DFT results

monoclinic In3AsP2 (Cc, #9)
functional: r2SCAN+rVV10
maximum phonon frequency: 340 cm^-1
maximum ω_LO(Γ): 340 cm^-1
first moment of the normalized phonon density of states: 187 cm^-1
Debye temperature Θ_D based on the mean phonon frequency ⟨ω⟩: 359 K
largest gap in the vibrational density of states (VDOS): 71 cm^-1
zero-point vibrational energy: 34.8 meV/atom

Cu2HgIn2S5 (Cm), at 300 K
functional: r2SCAN meta-GGA
upper cut-off frequency enclosing 50% of the integrated spectral thermal conductivity κ(ω): 40 cm^-1
upper cut-off frequency enclosing 90% of the integrated spectral thermal conductivity κ(ω): 97 cm^-1

hexagonal Mn2Ba2Sb2O (P63/mmc, #194)
functional: r2SCAN+rVV10 and PBEsol+U
clamped-ion dielectric permittivity ε(∞): 10.1
ionic part of the relative permittivity: 6.20
real part of the refractive index: 3.18
linear birefringence: 0.442
sub-gap reflectivity R: 0.272
clamped-ion polarisability: 34.1 Å³ per formula unit

orthorhombic TbAsSe (Pnma, #62)
functional: r2SCAN meta-GGA
volume per atom: 22.5 Å³/atom

B2 NiMn (Pm-3m, #221), at 300 K
functional: r2SCAN meta-GGA
upper cut-off frequency enclosing 50% of the integrated spectral thermal conductivity κ(ω): 154 cm^-1
upper cut-off frequency enclosing 90% of the integrated spectral thermal conductivity κ(ω): 226 cm^-1

BaCoRhO6 (P1)
functional: r2SCAN+U and HSE06
remark: signs depend on the cell's orientation
piezoelectric polarisation per unit strain, e11: 0.13 C/m2
piezoelectric polarisation per unit strain, e12: -0.17 C/m2
piezoelectric polarisation per unit strain, e13: -0.19 C/m2
piezoelectric polarisation per unit strain, e14: -0.23 C/m2
piezoelectric polarisation per unit strain, e15: -0.02 C/m2
piezoelectric polarisation per unit strain, e16: 0.16 C/m2

monoclinic PrP5 (P21/m, #11), at 600 K
functional: r2SCAN meta-GGA
third- to second-order force ratio F_3/F_2 in percent at classical thermal displacements: 23
percentage of the inverse lifetime of heat-carrying phonons due to four-phonon collisions: 8
percentage contribution of tunneling to thermal conductivity: 5

rhombohedral LaCaAsTe (R3m, #160)
functional: r2SCAN+rVV10
remark: without LO-TO splitting
top zone-centre optical mode: 207 cm^-1

ottemannite Sn2S3 (Pnma), electrons
functional: HSE06 with spin–orbit coupling
S (900 K, doping 1e+18 cm⁻³): -692 μV K⁻¹
S (900 K, doping 1e+19 cm⁻³): -511 μV K⁻¹
S (900 K, doping 1e+20 cm⁻³): -313 μV K⁻¹
S (900 K, doping 1e+21 cm⁻³): -116 μV K⁻¹

orthorhombic LiMo2O9As (Pmmn, #59)
functional: r2SCAN meta-GGA
remark: has imaginary modes
lowest phonon frequency ω_min (imaginary shown as negative): -25 cm^-1
maximum phonon frequency: 1041 cm^-1
maximum ω_LO(Γ): 1041 cm^-1

orthorhombic AlKBr4 (Pnna, #52)
functional: r2SCAN+rVV10
maximum phonon frequency: 431 cm^-1
maximum ω_LO(Γ): 431 cm^-1
first moment of the normalized phonon density of states: 139 cm^-1
Debye temperature Θ_D based on the mean phonon frequency ⟨ω⟩: 266 K
largest gap in the vibrational density of states (VDOS): 161 cm^-1
zero-point vibrational energy: 25.8 meV/atom

hexagonal PbAgSm (P63mc, #186)
functional: r2SCAN with spin–orbit coupling
remark: The undoped crystal's own electrons and holes change the coefficient by 10 μV/K or more up to 10²⁰ per cm³ at 300 K, up to 10²⁰ at 600 K and up to 10²¹ at 900 K, and the second set's often at heavier doping and lower temperature too. Those values, of which some even have their sign reversed, hang on the overlap, and on giving electrons and holes the same relaxation time. r2SCAN can close a real gap. In the DFT code and without spin-orbit coupling, HSE06 gives these bands no gap
Seebeck coefficient along a at zero doping and T = 300 K: -15 μV K⁻¹
Seebeck coefficient along a at zero doping and T = 600 K: -23 μV K⁻¹
Seebeck coefficient along a at zero doping and T = 900 K: -25 μV K⁻¹
intrinsic S_cc(300 K): -37 μV K⁻¹
intrinsic S_cc(600 K): -61 μV K⁻¹
intrinsic S_cc(900 K): -65 μV K⁻¹

orthorhombic Mo3Y2O12 (Pba2, #32)
functional: r2SCAN meta-GGA
remark: without LO-TO splitting
top zone-centre optical mode: 998 cm^-1

SrMnGe (P4/nmm), at 300 K
functional: r2SCAN+rVV10
upper cut-off frequency enclosing 50% of the integrated spectral thermal conductivity κ(ω): 73 cm^-1
upper cut-off frequency enclosing 90% of the integrated spectral thermal conductivity κ(ω): 134 cm^-1

InGaSb2 (I-42d)
functional: HSE06 with spin–orbit coupling
Seebeck coefficient at zero doping and T = 300 K: -522 μV K⁻¹
Seebeck coefficient at zero doping and T = 600 K: -256 μV K⁻¹
Seebeck coefficient at zero doping and T = 900 K: -194 μV K⁻¹

tetragonal ordered Cd0.5Zn0.5S (I-42d, #122)
functional: r2SCAN meta-GGA
remark: signs depend on the cell's orientation
piezoelectric polarisation per unit strain, e14: 0.24 C/m2
piezoelectric polarisation per unit strain, e36: 0.25 C/m2

B-type Dy2O3, O 1s core level, reference: IrO2, in space group 136
functional: r2SCAN meta-GGA
binding energy with respect to the top of the valence band: 527.56 eV
core-level shift: -2.44 eV
initial-state BE shift: -4.06 eV
final-state contribution to the core-level shift: 1.62 eV

SrCuSb (P63/mmc), at 300 K
functional: r2SCAN+rVV10
lattice thermal conductivity (κ_l) along [100]: 6.0 W/(m·K)
lattice thermal conductivity along the b axis: 6.0 W/(m·K)
κ_L along c: 3.4 W/(m·K)

cubic W3TiN4 (Pm-3m, #221), W 4f core level, reference: tungsten, in space group 229
functional: r2SCAN meta-GGA
binding energy E_B (E_F = 0): 32.36 eV
core-level shift: 0.96 eV
initial-state BE shift: 1.54 eV
final-state contribution to the core-level shift: -0.58 eV

rhombohedral Pt2KSe3 (R-3m, #166)
functional: r2SCAN+rVV10
F_vib including zero-point energy at 50 K: 26 meV/atom
F_vib including zero-point energy at 100 K: 21 meV/atom
F_vib including zero-point energy at 200 K: -1 meV/atom
F_vib including zero-point energy at 298 K: -35 meV/atom
F_vib including zero-point energy at 600 K: -182 meV/atom
F_vib including zero-point energy at 1000 K: -437 meV/atom

Mg14ZnCoO16 (P4/mmm), at 300 K
functional: r2SCAN+U
median MFP of heat-carrying phonons: 190 nm
κ-weighted median phonon speed: 5.8 km s⁻¹
thermal-conductivity-weighted median phonon lifetime: 36 ps

chalcopyrite AlAgS2, free holes
functional: PBEsol on HSE06 bands with spin–orbit coupling
remark: At their thermal speed the carriers would travel less than 0.5 nm between collisions, so transport in bands, which the calculation assumes, doesn't hold
300 K effective mass for conductivity in the a direction: 1.7 m_e
c-axis conductivity mass at 300 K: 2.9 m_e

tetragonal Pt4TiZr2Sb4 (I-42m, #121)
functional: r2SCAN meta-GGA
remark: signs depend on the cell's orientation
clamped-ion electro-optic coefficient r41: 1.67 pm/V
clamped-ion electro-optic coefficient r63: 1.61 pm/V

struvite-type RbMgAsO4·6H2O
functional: r2SCAN meta-GGA
n_a: 1.526
refractive index n_b (E ∥ b): 1.527
refractive index for light polarized along the c axis: 1.527

rhombohedral SrFeSnP3O12 (R-3, #148)
functional: r2SCAN+U
remark: without LO-TO splitting
top zone-centre optical mode: 1205 cm^-1

hexagonal WNa6P4 (P63mc, #186)
functional: HSE06 with spin–orbit coupling
Seebeck coefficient along a at zero doping and T = 900 K: -138 μV K⁻¹
intrinsic S_cc(900 K): -22 μV K⁻¹

inverse weberite MnVF5·2H2O
functional: r2SCAN+U
gravimetric heat capacity at constant volume (298 K): 0.932 J/g·K

trigonal ZrSrTeO6 (P-31c, #163), mobile electrons
functional: r2SCAN with spin–orbit coupling
S (900 K, doping 1e+18 cm⁻³): -671 μV K⁻¹
S (900 K, doping 1e+19 cm⁻³): -473 μV K⁻¹
S (900 K, doping 1e+20 cm⁻³): -278 μV K⁻¹
S (900 K, doping 1e+21 cm⁻³): -98 μV K⁻¹

monoclinic MnZn2Se3 (Cc, #9), at 300 K
functional: r2SCAN meta-GGA
lattice component of thermal conductivity (κ_l): 11 W/(m·K)
lattice thermal conductivity without isotope scattering: 12 W/(m·K)
lattice contribution to the thermal conductivity with 100 nm grains: 5.1 W/(m·K)
thermal diffusivity α (lattice only): 6.9 mm²/s
isochoric heat capacity Cv: 1.67 MJ/(m³ K)
heat-capacity-weighted anharmonic linewidth (% of frequency): 1.1

beta-InSe (P63/mmc)
functional: r2SCAN meta-GGA
temperature coefficient of the conduction band edge at 300 K (fixed lattice): -0.26 meV/K
CBM ZPR (fixed lattice): -25 meV
conduction band edge shift at 300 K (fixed lattice): -90 meV

chalcopyrite SnCdAs2
functional: r2SCAN with spin–orbit coupling
remark: The undoped crystal's own electrons and holes change the coefficient by 10 μV/K or more up to 10¹⁹ per cm³ at 300 K, up to 10¹⁹ at 600 K and up to 10²⁰ at 900 K, and the second set's often at heavier doping and lower temperature too. Those values, of which some even have their sign reversed, hang on the gap, and on giving electrons and holes the same relaxation time. r2SCAN usually makes a gap too narrow. HSE06 gives these bands a gap of 0.25 eV
intrinsic conductivity per unit relaxation time (σ/τ) at T = 300 K: 0.34 ×10¹⁸ per Ω m s
intrinsic conductivity per unit relaxation time (σ/τ) at T = 600 K: 1.0 ×10¹⁸ per Ω m s
intrinsic conductivity per unit relaxation time (σ/τ) at T = 900 K: 2.0 ×10¹⁸ per Ω m s

tetragonal CrMnCoO4 (P4122, #91), at 600 K
functional: r2SCAN+U
third- to second-order force ratio F_3/F_2 in percent at classical thermal displacements: 22
percentage of the inverse lifetime of heat-carrying phonons due to four-phonon collisions: 5
percentage contribution of tunneling to thermal conductivity: 11